Simulation summary

## orthorhombic BaF11Zr2 in Ibam, orthorhombic
r2SCAN results
Ba 5p orbital occupancy per atom: 5.9
band center ε_5p − EF of occupied Ba states: -7.83 eV
Zr 4d orbital occupancy per atom: 1.4
band center ε_4d − EF of occupied Zr states: -2.64 eV
F 2p orbital occupancy per atom: 5.6
band center ε_2p − EF of occupied F states: -1.40 eV

## orthorhombic Al5Ti6Zn in Cmmm, orthorhombic
r2SCAN results
Ti 3d orbital occupancy per atom: 3.0
band center ε_3d − EF of occupied Ti states: -1.48 eV
Zn 3d orbital occupancy per atom: 9.9
band center ε_3d − EF of occupied Zn states: -7.32 eV
Al 3p orbital occupancy per atom: 2.5
band center ε_3p − EF of occupied Al states: -3.04 eV

## PdInGe in F-43m
r2SCAN results
Pd 4d orbital occupancy per atom: 9.3
band center ε_4d − EF of occupied Pd states: -3.72 eV
In 5s orbital occupancy per atom: 1.1
band center ε_5s − EF of occupied In states: -5.88 eV
In 5p orbital occupancy per atom: 1.8
band center ε_5p − EF of occupied In states: -3.98 eV

## cubic Ba2CrO6Pu in Fm-3m, cubic
r²SCAN+U results
Ba 5p orbital occupancy per atom: 5.9
mean energy of the filled barium 5p states measured from the valence band edge: -11.34 eV
Cr 3d orbital occupancy per atom: 4.1
mean energy of the filled chromium 3d states measured from the valence band edge: -2.16 eV
Pu 6d orbital occupancy per atom: 1.8
mean energy of the filled plutonium 6d states measured from the valence band edge: -3.69 eV

## monoclinic Be2InO6P in C2/c, monoclinic
r2SCAN results
In 5s orbital occupancy per atom: 0.5
mean energy of the filled indium 5s states measured from the valence band edge: -4.89 eV
In 5p orbital occupancy per atom: 0.7
mean energy of the filled indium 5p states measured from the valence band edge: -3.32 eV
P 3p orbital occupancy per atom: 1.1
mean energy of the filled phosphorus 3p states measured from the valence band edge: -5.44 eV

## orthorhombic AlInY2 in Amm2, orthorhombic
r2SCAN results
Y 4d orbital occupancy per atom: 1.9
band center ε_4d − EF of occupied Y states: -1.39 eV
In 5s orbital occupancy per atom: 1.1
band center ε_5s − EF of occupied In states: -5.75 eV
In 5p orbital occupancy per atom: 2.5
band center ε_5p − EF of occupied In states: -1.82 eV

## tetragonal SbSn3Y2 in I41/amd, tetragonal
r2SCAN results
Sb 5s orbital occupancy per atom: 1.6
band center ε_5s − EF of occupied Sb states: -9.31 eV
Sb 5p orbital occupancy per atom: 3.4
band center ε_5p − EF of occupied Sb states: -2.80 eV

## orthorhombic PdSi3Y2 in Imm2, orthorhombic
r2SCAN results
Y 4d orbital occupancy per atom: 2.1
band center ε_4d − EF of occupied Y states: -2.48 eV
Pd 4d orbital occupancy per atom: 9.3
band center ε_4d − EF of occupied Pd states: -3.83 eV
Si 3p orbital occupancy per atom: 3.0
band center ε_3p − EF of occupied Si states: -3.49 eV

## TlEuOs2O8 in C2/c
r2SCAN results
Tl 6s orbital occupancy per atom: 1.8
band center ε_6s − EF of occupied Tl states: -3.82 eV
Tl 6p orbital occupancy per atom: 0.5
band center ε_6p − EF of occupied Tl states: -3.96 eV
Eu 5d orbital occupancy per atom: 1.0
band center ε_5d − EF of occupied Eu states: -5.12 eV

## Mg3Pd2Sn3 in Cmcm
r2SCAN results
Pd 4d orbital occupancy per atom: 9.5
band center ε_4d − EF of occupied Pd states: -3.58 eV
Sn 5s orbital occupancy per atom: 1.6
band center ε_5s − EF of occupied Sn states: -7.58 eV
Sn 5p orbital occupancy per atom: 3.3
band center ε_5p − EF of occupied Sn states: -3.00 eV

## monoclinic As6CuPd in C2/m, monoclinic
r2SCAN results
Pd 4d orbital occupancy per atom: 9.1
band center ε_4d − EF of occupied Pd states: -4.04 eV
Cu 3d orbital occupancy per atom: 9.6
band center ε_3d − EF of occupied Cu states: -3.48 eV
As 4s orbital occupancy per atom: 1.7
band center ε_4s − EF of occupied As states: -11.08 eV

## monoclinic S6Sr2Tl2U in C2/m, monoclinic
r²SCAN+rVV10 results
S 3p orbital occupancy per atom: 4.7
mean energy of the filled sulfur 3p states measured from the valence band edge: -1.49 eV

## monoclinic Cd2Cs3Pb2Rb in Pm, monoclinic
r2SCAN results
Cs 5p orbital occupancy per atom: 6.0
mean energy of the filled cesium 5p states measured from the valence band edge: -10.20 eV
Rb 4p orbital occupancy per atom: 6.0
mean energy of the filled rubidium 4p states measured from the valence band edge: -12.83 eV
Cd 4d orbital occupancy per atom: 10
mean energy of the filled cadmium 4d states measured from the valence band edge: -8.79 eV

## hexagonal InOY3 in P63/mmc, hexagonal
r2SCAN results
Y 4d orbital occupancy per atom: 1.9
band center ε_4d − EF of occupied Y states: -2.25 eV
In 5s orbital occupancy per atom: 1.1
band center ε_5s − EF of occupied In states: -5.91 eV
In 5p orbital occupancy per atom: 2.6
band center ε_5p − EF of occupied In states: -1.96 eV

## trigonal Cd3Cl6Hg3P2 in P-3m1, trigonal
r²SCAN+rVV10 results
Cl 3p orbital occupancy per atom: 5.7
mean energy of the filled chlorine 3p states measured from the valence band edge: -2.02 eV

## C13H13N5O6 in P-1
r²SCAN+rVV10 results
N 2p orbital occupancy per atom: 2.9
mean energy of the filled nitrogen 2p states measured from the valence band edge: -6.59 eV

## monoclinic CuIr3Rh4 in C2/m, monoclinic
r2SCAN results
Rh 4d orbital occupancy per atom: 8.2
band center ε_4d − EF of occupied Rh states: -3.17 eV
Ir 5d orbital occupancy per atom: 7.8
band center ε_5d − EF of occupied Ir states: -3.70 eV
Cu 3d orbital occupancy per atom: 9.7
band center ε_3d − EF of occupied Cu states: -2.75 eV

## orthorhombic MgSc2Y in Immm, orthorhombic
r2SCAN results
Y 4d orbital occupancy per atom: 2.4
band center ε_4d − EF of occupied Y states: -0.99 eV
Sc 3d orbital occupancy per atom: 1.8
band center ε_3d − EF of occupied Sc states: -0.75 eV

## TiCuGa2 in P4/mmm
r2SCAN results
Ga 4p orbital occupancy per atom: 2.4
band center ε_4p − EF of occupied Ga states: -3.72 eV

## rhombohedral Mg17Y2 in R-3m, rhombohedral
r2SCAN results
Y 4d orbital occupancy per atom: 2.7
band center ε_4d − EF of occupied Y states: -1.11 eV

## orthorhombic Rb5S4Tl in Pmmn, orthorhombic
r²SCAN+rVV10 results
Rb 4p orbital occupancy per atom: 6.0
mean energy of the filled rubidium 4p states measured from the valence band edge: -10.35 eV
Tl 6s orbital occupancy per atom: 1.2
mean energy of the filled thallium 6s states measured from the valence band edge: -5.44 eV
Tl 6p orbital occupancy per atom: 1.6
S 3p orbital occupancy per atom: 5.1

## orthorhombic BiHg2Rb2 in Immm, orthorhombic
r²SCAN+rVV10 results
Bi 6p orbital occupancy per atom: 4.4
band center ε_6p − EF of occupied Bi states: -1.72 eV

## orthorhombic CdK2O2 in Pbcn, orthorhombic
r2SCAN results
K 3p orbital occupancy per atom: 6.0
mean energy of the filled potassium 3p states measured from the valence band edge: -12.89 eV
Cd 4d orbital occupancy per atom: 10
mean energy of the filled cadmium 4d states measured from the valence band edge: -6.66 eV
O 2p orbital occupancy per atom: 5.3
mean energy of the filled oxygen 2p states measured from the valence band edge: -1.02 eV

## C8H5CuN7O2 in P-1
r²SCAN+rVV10 results
Cu 3d orbital occupancy per atom: 9.3
mean energy of the filled copper 3d states measured from the valence band edge: -2.09 eV
C 2p orbital occupancy per atom: 2.6
mean energy of the filled carbon 2p states measured from the valence band edge: -5.44 eV
O 2p orbital occupancy per atom: 4.7
mean energy of the filled oxygen 2p states measured from the valence band edge: -4.19 eV